First-principles data

[DD-r²SCAN] rutile tin(IV) oxide, point defect Rh(Sn), minimum-energy configuration at every charge state (remark: not checked against measurements): lowest principal value of the elastic dipole (positive if it expands the crystal) (charge -1, Fermi level at the valence band top) = -3.3 eV, middle principal value of the elastic dipole (positive if it expands the crystal) (charge -1, Fermi level at the valence band top) = -2.9 eV, highest principal value of the elastic dipole (positive if it expands the crystal) (charge -1, Fermi level at the valence band top) = -1.5 eV
[DD-r²SCAN] bixbyite In2O3 [Ia-3], C on O's site next to Ge on In's site, in its lowest form at each charge (remark: not checked against measurements): lowest principal value of the elastic dipole (positive if it expands the crystal) (charge +3, Fermi level at the valence band top) = 0.0 eV, middle principal value of the elastic dipole (positive if it expands the crystal) (charge +3, Fermi level at the valence band top) = 13.2 eV, highest principal value of the elastic dipole (positive if it expands the crystal) (charge +3, Fermi level at the valence band top) = 19.5 eV
[DD-r²SCAN] alpha-aluminum(III) oxide [R-3c, No. 167], C(O)-La(Al) pair, minimum-energy configuration at every charge state (remark: the supercell may bias an open shell's anisotropy; not checked against measurements): lowest principal value of the elastic dipole (positive if it expands the crystal) (charge -1, Fermi level at the valence band top) = 24.5 eV, middle principal value of the elastic dipole (positive if it expands the crystal) (charge -1, Fermi level at the valence band top) = 50.3 eV, highest principal value of the elastic dipole (positive if it expands the crystal) (charge -1, Fermi level at the valence band top) = 55.0 eV
[DD-r²SCAN] AlN (aluminium nitride), Ti(Al)-Zn(Al) pair, minimum-energy configuration at every charge state (remark: not checked against measurements): lowest principal value of the elastic dipole (positive if it expands the crystal) (charge -1, Fermi level at the valence band top) = 1.9 eV, middle principal value of the elastic dipole (positive if it expands the crystal) (charge -1, Fermi level at the valence band top) = 17.8 eV, highest principal value of the elastic dipole (positive if it expands the crystal) (charge -1, Fermi level at the valence band top) = 18.7 eV
[HSE06 hybrid DFT] BN [F-43m], C on N's site next to Mg on B's site, in its lowest form at each charge (remark: not checked against measurements): lowest principal value of the elastic dipole (positive if it expands the crystal) (charge +1, Fermi level at the valence band top) = 17.6 eV, middle principal value of the elastic dipole (positive if it expands the crystal) (charge +1, Fermi level at the valence band top) = 28.9 eV, highest principal value of the elastic dipole (positive if it expands the crystal) (charge +1, Fermi level at the valence band top) = 42.1 eV
[HSE06 hybrid DFT] ZnO (zinc monoxide), vanadium on the Zn site, minimum-energy configuration at every charge state (remark: not checked against measurements): lowest principal value of the elastic dipole (positive if it expands the crystal) (charge +1, Fermi level at the valence band top) = 1.1 eV, middle principal value of the elastic dipole (positive if it expands the crystal) (charge +1, Fermi level at the valence band top) = 3.0 eV, highest principal value of the elastic dipole (positive if it expands the crystal) (charge +1, Fermi level at the valence band top) = 3.0 eV
[DFT (PBEsol)] GaP (gallium monophosphide), point defect Au(i), at the lowest point of the migration energy curve (remark: a rival form or path lies close; not checked against measurements): lowest principal value of the elastic dipole (positive if it expands the crystal) (charge +1, Fermi level at the valence band top) = 9.6 eV, middle principal value of the elastic dipole (positive if it expands the crystal) (charge +1, Fermi level at the valence band top) = 10.3 eV, highest principal value of the elastic dipole (positive if it expands the crystal) (charge +1, Fermi level at the valence band top) = 17.2 eV
[DD-r²SCAN] ordered Hf0.5Zr0.5O2 [Pc, No. 7], N(O)-Sc(Hf) pair, chemically ordered alloy, most stable configuration at every charge state (remark: not checked against measurements): lowest principal value of the elastic dipole (positive if it expands the crystal) (charge +2, Fermi level at the valence band top) = -1.5 eV, middle principal value of the elastic dipole (positive if it expands the crystal) (charge +2, Fermi level at the valence band top) = 5.8 eV, highest principal value of the elastic dipole (positive if it expands the crystal) (charge +2, Fermi level at the valence band top) = 11.5 eV
[DD-r²SCAN] Si (elemental silicon), Se(Si)-Ni(i) pair, minimum-energy configuration at every charge state: lowest principal value of the elastic dipole (positive if it expands the crystal) (charge 0) = 2.1 eV, middle principal value of the elastic dipole (positive if it expands the crystal) (charge 0) = 2.8 eV, highest principal value of the elastic dipole (positive if it expands the crystal) (charge 0) = 8.2 eV
[HSEsol] sinoite (disilicon dinitride oxide), Al(Si)-O(N) pair, minimum-energy configuration at every charge state (remark: the supercell may bias an open shell's anisotropy; not checked against measurements): lowest principal value of the elastic dipole (positive if it expands the crystal) (charge +1, Fermi level at the valence band top) = -1.5 eV, middle principal value of the elastic dipole (positive if it expands the crystal) (charge +1, Fermi level at the valence band top) = 0.9 eV, highest principal value of the elastic dipole (positive if it expands the crystal) (charge +1, Fermi level at the valence band top) = 3.7 eV
[DD-r²SCAN] monoclinic zirconium(IV) oxide, Sr(Zr)-Ti(Zr) pair, minimum-energy configuration at every charge state (remark: the pair may not be bound; the supercell may bias an open shell's anisotropy; not checked against measurements): lowest principal value of the elastic dipole (positive if it expands the crystal) (charge -3, Fermi level at the valence band top) = 11.0 eV, middle principal value of the elastic dipole (positive if it expands the crystal) (charge -3, Fermi level at the valence band top) = 12.9 eV, highest principal value of the elastic dipole (positive if it expands the crystal) (charge -3, Fermi level at the valence band top) = 31.0 eV
[DD-r²SCAN] C-type yttrium sesquioxide, Ge(Y)-H(i) pair, minimum-energy configuration at every charge state (remark: not checked against measurements): lowest principal value of the elastic dipole (positive if it expands the crystal) (charge +2, Fermi level at the valence band top) = -9.3 eV, middle principal value of the elastic dipole (positive if it expands the crystal) (charge +2, Fermi level at the valence band top) = -8.1 eV, highest principal value of the elastic dipole (positive if it expands the crystal) (charge +2, Fermi level at the valence band top) = -4.0 eV